Simulation summary

Q: What does r2SCAN give for CsKPdCl$_4$ [Pmmm] ((001)-plane biaxial strain: +3%)?
A: The E$_{strained}$ − E$_{unstrained}$ is 4.627 meV/atom and the average in-plane stress (tensile positive) is 0.696 GPa.